1. F adsorbed on clean Nb(110), coverage 9.8 nm⁻², 0.92 nm^2 surface supercell: r²SCAN+rVV10 number of broken back bonds per cell 0
2. NbC (Fm-3m), interstitial O, another low site, O takes a site of C and pushes that atom out, O next to 6 Nb and 1 C, host C displaced off the lattice sites, 0.36 Å from the nearest ideal C site: RPBE on rescaled r²SCAN geometries (remark: not checked against measurements) energy above the r2SCAN ground-state configuration (O coordinated by 6 Nb and 1 C, host C displaced from its lattice position, ZPE not included) 0.16 eV
3. Mo(110) (clean surface), surface Mo atom (bonded to 10 Mo, and to 2 C and Mg of the adsorbate; 0.1 Å above the adsorbate-free surface's top heavy atom; one of 2 alike) beside intact adsorbed MgCp2, θ = 0.89 nm⁻²: r²SCAN ΔSCF on r²SCAN+rVV10 geometries (remark: its lab check passed, but had no case like this; partly dissociated, with a bond stretched by over 18%) Mo 3d5/2 BE (vs. E_F, one-point calibration to experiment) 227.81 eV, E_B(Mo 3d5/2) − E_B(substrate Mo 3d5/2) -0.09 eV, ΔBE_initial(Mo 3d5/2) vs. substrate peak 0.01 eV, final-state contribution to the Mo 3d5/2 core-level shift relative to the substrate peak -0.10 eV
4. NH3 adsorbed on Ir(211) precovered with 1.6 (Cp) per nm², 1.82 nm² cell: rev-vdW-DF2 (remark: this method missed its lab check on clean surfaces; the clean surface's cell may differ in width) change in adsorption energy relative to the clean surface (positive = weaker binding) 0.27 eV
5. SiH2Cl2 over Pt(111) partly covered by a (2×2) O adlayer of one-quarter monolayer in fcc threefold hollows, coverage 0.94 per nm², reacted: split into SiCl2 (on O and Pt), H (on Pt) and OH (with O from the surface, unbound), 2 Si-H bonds opened: r²SCAN+rVV10 (remark: not checked against measurements; other products may be lower) reactive adsorption energy relative to the gas-phase molecule (negative = exothermic) -3.93 eV
6. subsurface interstitial O under the Si-terminated C49-TiSi2(021) surface, axes a < c < b, the most weakly bound atom of an adsorbed layer of 4.9 O atoms/nm² (4 per cell), with the others left on the surface, most stable site 2.37 to 4.73 Å deep: rev-vdW-DF2 (remark: the real surface would probably be partly covered by its own adatoms) smallest of the three oxygen vibration frequencies in the rigid-lattice approximation 433 cm-1, wavenumber ν̃ of the second highest of three localised oxygen vibrations in a static lattice 488 cm-1, O local vibrational mode (LVM) frequency, highest of three, host frozen 673 cm-1
7. monolayer MoS2, etch step O3(g) → O (on 1 S) + O2 (near the surface, with no covalent bond to it) (O3 breaking its O-O bond), 1.40 nm² cell: rev-vdW-DF2//r²SCAN+rVV10 (remark: not checked against measurements; a spin crossing wasn't calculated; its electronic state is in doubt) activation energy of the reverse reaction 2.27 eV
8. aminated monoclinic HfO2(001) with 3.8 × 10¹⁴ cm⁻² bridging NH2 and 3.8 × 10¹⁴ cm⁻² bridging OH, surface Hf atom (bonded to 5 O and N, and to F of the adsorbate; 1.3 Å below the adsorbate-free surface's top heavy atom) beside reacted NF3 (split into F2N (on N) and F (on Hf)), θ = 0.95 nm⁻²: PBEsol ΔSCF on r²SCAN+rVV10 geometries (remark: its lab check passed, but had no case like this; the surface is metastable, as it has a lower form; other products may be lower; less sure for a transition metal in a compound) E_B(Hf 4f7/2) − E_B(substrate Hf 4f7/2) 0.12 eV
9. an extra C atom in amorphous Mo2C, in one cell, at the highest saddle of the easiest endless path, with nearby atoms C 1.41, Mo 2.02, Mo 2.11, Mo 2.22, Mo 2.32, Mo 2.46 Å away, without zero-point energy: PBEsol on rescaled r²SCAN geometries (remark: not checked against measurements; exchange with the host's own atoms wasn't searched, and may be easier; for H in metallic glasses such barriers are mostly above the measured ones; a learned potential made the glass) permeation activation energy E_perm per atom, with bulk diamond as carbon reference 2.49 eV
10. OsSi (Pm-3m), free-standing 1.78 nm thick (111) film, 21 atomic layers, both faces Si-terminated: RPBE on rescaled r²SCAN geometries (remark: this method missed its lab check on elements' work functions) Φ 4.94 eV
11. gaseous MoO2(NH2)(iPr-amd), name: amido(N,N'-diisopropylacetamidinato)dioxomolybdenum: binary-encounter-Bethe (BEB) theory on Hartree-Fock orbitals with an ωB97M-V threshold (remark: not checked against measurements) electron-impact ionisation rate coefficient for Maxwellian electrons at kT = 2 eV 6.2e-16 m³/s, electron-impact ionisation rate coefficient for Maxwellian electrons at kT = 3 eV 4.8e-15 m³/s, electron-impact ionisation rate coefficient for Maxwellian electrons at kT = 5 eV 3.4e-14 m³/s, electron-impact ionisation rate coefficient for Maxwellian electrons at kT = 10 eV 1.9e-13 m³/s
12. cassiterite (SnO2), complex of an aluminum-on-tin substitution and a fluorine-on-oxygen substitution, charge +1, spin 1/2, about Cs symmetry, nucleus: Sn with 6 O at 2.05 to 2.11 Å, 4.62 Å from the atom with the most spin, mean of 2 alike: PBEsol on HSE06 geometries ∫(ρ↑ − ρ↓) dV over the atom's Voronoi cell -0.001 electrons
13. H3PO4-facilitated water attack on cluster-modeled SiGe (SiH(OH)2-GeH3) with Si-Ge bond rupture in an aqueous medium, 3 additional explicit water molecules, 1 M etchant, associative mechanism: B3LYP-D4/C-PCM (remark: this method missed its lab check; ωB97M-V's barriers for Ge and SiGe are far above those from measured etch rates) free energy difference at 25 °C between the two points that fix the ωB97M-V barrier (upper minus lower) 90.1 kJ/mol
14. nitrogen substituting for oxygen together with added fluorine near the amorphous HfO2/amorphous In2O3 interface, 5.5 Å into the a-In2O3 from interface 1: HISS (remark: one site in one model; includes a wider rearrangement of the stack; a lower state of another sort isn't counted; an unsure charge correction; its depth differs with its charge; not checked against measurements) binding energy E_b referenced to an isolated F atom, positive for a bound state, with the defect charge unchanged at +5 2.53 eV
15. Si dangling bond with two Si back bonds and one O back bond near the Si(001)/SiO2 interface after Cl addition, 1.3 Å from interface 1 on the Si side: HISS (remark: one site in one model; the site was built around H, so may be tight; a lower structure may be missing; not checked against measurements) passivation reaction energy referenced to molecular Cl2 (E_F at Si mid-gap, negative = exothermic) -3.13 eV, E(products) − E(reactants) for passivation by HCl yielding 1/2 H2, with ε_F at silicon midgap -2.11 eV
16. C (Fd-3m), molybdenum on a lattice site, charge -1, spin 1/2, about D2d symmetry, nucleus: C with 3 C at 1.50 Å and 1 Mo at 1.86 Å, 1.86 Å from the atom with the most spin, mean of 4 alike: PBEsol on HSE06 geometries isotropic ¹³C hyperfine coupling constant -10.4 MHz, ¹³C anisotropic hyperfine parameter b (A∥ = a + 2b) 0.78 MHz, ∫(ρ↑ − ρ↓) dV over the atom's Voronoi cell 0.024 electrons
17. gaseous PtCl2(cod), name: dichloro(1,5-cyclooctadiene)platinum: ωB97M-V//ωB97X-D3(BJ) (remark: not checked against measurements) vertical IE 9.01 eV, adiabatic ionisation potential (AIP) 8.85 eV, VEA 0.38 eV, AEA 1.22 eV, E(neutral) − E(anion) at the anion's equilibrium geometry 1.98 eV
18. non-crystalline In–Ga–Zn oxide with [In]:[Ga]:[Zn] = 1:2:1, O atom (bonded to 2 In and 1 Ga; 2.40 Å from the defect) at an O vacancy with one H 3.9 Å away (charge -1; as H on metal; the missing O was bonded to 1 In, 2 Ga and 1 Zn; the metals nearest to the vacant site are Ga at 1.8 Å, In at 2.0 Å, In at 2.2 Å, Zn at 2.5 Å and In at 3.2 Å): r2SCAN (remark: such values missed their lab check; a learned potential made the glass; the structure isn't a minimum in HSE06; metals trap two of the electrons, and in HSE06 such forms are almost never as stable as charge +1) NQCC C_Q for ¹⁷O 3.70 MHz, η (EFG) 0.28
19. Hf adatom on freestanding monolayer 1T-SnS2: dielectric-dependent range-separated hybrid r²SCAN (remark: a charge is only barely stable; such values missed their lab check) E(-2/-1) - E_VBM 2.91 eV, E_CBM - E(-2/-1) 0.67 eV, CTL (-1/-2) w.r.t. vacuum -5.11 eV
20. 4H-SiC (P6_3mc), complex of a gallium-on-silicon substitution and a vanadium-on-silicon substitution, 4H polytype, charge -1, spin 1/2, on the hexagonal site of Si and the quasi-cubic site of Si, about Cs symmetry, nucleus: Si with 4 C at 1.84 to 1.90 Å, 3.12 Å from the atom with the most spin, mean of 2 alike: HSE06 ∫(ρ↑ − ρ↓) dV over the atom's Voronoi cell 0.006 electrons, s contribution to the site's PAW-sphere spin magnetisation 0.003 electrons, atomic p spin population ρ_p (PAW sphere) 0.004 electrons, d-projected spin magnetization within the atom's PAW sphere -0.001 electrons
21. interstitial C near the interface of nitrided SiO2 on the polar faces of 4H-SiC, 0.6 Å into the amorphous SiO2 from interface 2, the C face, (000-1), of 4H-SiC against nitrided SiO2, bonded to 1 C + 3 Si at charge +2, bonded to 1 C + 2 Si at charge -4: r2SCAN (remark: one site in one model; one charge is only metastable; its depth differs with its charge; the same calculation in HSE06 missed its lab check) +2/+1 trap level above the valence band edge of 4H-SiC -0.11 eV
22. slab of Si(111) whose top-layer atoms are each capped with one Br, etch step (*Si)3SiBr + NH3(g) → (*Si)3Si(NH2) + HBr(g) (NH3 replacing Br), supercell cross-section 1.15 nm²: RPBE//r²SCAN+rVV10 (remark: r2SCAN+rVV10 missed its lab check on barriers) E_act (adsorbed reactants → TS) 2.12 eV, transition-state energy minus the sum of the isolated reactant energies 2.16 eV, reverse activation barrier with respect to the adsorbed final state 1.85 eV, overall activation barrier including desorption (largest uphill energy difference from any state to a later one) 2.16 eV
23. amorphous Ta4N5 with one Ta atom replaced by Sb, average over sites: PBEsol on r²SCAN geometries (remark: not checked against measurements; a learned potential made the glass; other atoms move most in some hops; some hops don't start from their lowest state; sites were chosen for an easy hop of the host's atom) energy barrier for hopping into an adjacent Ta vacancy 0.72 eV
24. 2H-MoSe2 (space group P63/mmc) with C replacing 2.08% of the Se atoms (6.7×10²⁰ cm⁻³), bulk layered structure, periodically repeated neutral impurities, r2SCAN+rVV10 lattice of the pure host, spin-orbit coupling not included: r²SCAN on r²SCAN+rVV10 geometries (remark: not checked against measurements; one dopant per cell can't show mixed charge states) host-band free-carrier density normalised to the dopant density 0.00
25. alpha-quartz SiO2 (P3221), interstitial Cr: r2SCAN (remark: the guest may have taken a host atom's site) r_min(Cr–O), charge state q = -2 1.95 Å
26. Mg at the Σ3(111)[1-10] symmetric tilt CTB of fcc Al, Al-site substitution, solute areal density 2.89 nm⁻²: PBEsol + Landauer transport (remark: the same calculation in r2SCAN missed its lab check on pure metals' clean boundaries; the solute hardly binds there; the solute's site lies off the boundary plane; may not be converged) additional specific resistance due to the solute 0.018 fΩ m², specific resistance 0.149 fΩ m², ⟨R⟩, average electron reflection probability 18.0 %, Landauer G/A 1.207 ×10¹⁵ S/m²
27. diffusion of the pair of substitutional In and a vacancy on Ni sites along the Σ5 (310)[001] symmetric tilt grain boundary in CsCl-type NiAl: RPBE (remark: not checked against measurements; a lower path may exist) [001] migration barrier 1.93 eV, lowest-direction migration energy relative to bulk -0.42 eV, migration barrier in the easiest direction minus the bulk's, plus the segregation energy -2.87 eV
28. Cu2O (Pn-3m), Sc on Cu's site, with the pure elements as reservoirs: HSE06 (remark: a hybrid suits this metal reservoir poorly; not checked against measurements) defect formation energy with E_F halfway between the VBM and CBM -2.54 eV, equilibrium charge state for a mid-gap Fermi level 2 e, E_form at the VBM (q = +2) -4.57 eV, E_form at the VBM (q = +1) -3.38 eV, E_form at the VBM (q = 0) -1.86 eV
29. aniline adsorbed on GaN(10-10), with one OH on each top Ga and one H on each top N, molecular adsorption, coverage 1.01 nm⁻²: r²SCAN+rVV10 q_ads (Bader, net) 0.04 e, VL shift upon adsorption -0.32 eV
30. gaseous Sn(CH2Ph)Cl3, name: (benzyl)trichlorotin: binary-encounter-Bethe (BEB) theory on G0W0 levels//ωB97X-D3(BJ) (remark: not checked against measurements) electron-impact ionisation rate coefficient for Maxwellian electrons at kT = 2 eV 7.5e-16 m³/s, electron-impact ionisation rate coefficient for Maxwellian electrons at kT = 3 eV 6.3e-15 m³/s, electron-impact ionisation rate coefficient for Maxwellian electrons at kT = 5 eV 4.1e-14 m³/s, electron-impact ionisation rate coefficient for Maxwellian electrons at kT = 10 eV 2.2e-13 m³/s
31. zinc blende ZnS, complex of a sodium-on-zinc substitution and a hydrogen interstitial defect, energetically preferred configuration in each charge state: HSE06 (remark: not checked against measurements) formation energy relative to the unstrained crystal at -1.5% hydrostatic volume strain, defect charge 0 115 meV, formation energy relative to the unstrained crystal at +1.5% hydrostatic volume strain, defect charge 0 -120 meV, ΔE_f at -2% biaxial strain in the (001) plane, lowest-energy defect orientation, q = 0 112 meV, ΔE_f at +2% biaxial strain in the (001) plane, lowest-energy defect orientation, q = 0 -145 meV, formation energy at -1% strain under [110] uniaxial stress relative to the unstrained crystal, charge state 0, energetically most favourable orientation 12 meV, formation energy at +1% strain under [110] uniaxial stress relative to the unstrained crystal, charge state 0, energetically most favourable orientation -53 meV
32. the aqueous cleavage of the Sn-O bond of Sn(OH)-OSnOH (a cluster model of SnO) by F⁻, 3 further explicit waters, etchant at 1 mol/L, a path on which the metal first binds the new group: ωB97M-V/SMD//B3LYP-D4 (remark: this method missed its lab check; the change with temperature is unreliable; the metal has fewer neighbors than in many solids, so may react far more easily than its film; the metal may hold too few waters; ωB97M-V's barriers on metals are below measured ones; forms with a further bridge, which can be much lower, were left out) ΔG‡(80 °C, largest rise from reactants or any earlier minimum) 31.2 kJ/mol, log10 k (Eyring, per bond, k in s⁻¹, 80 °C, 1 M etchant) 8.3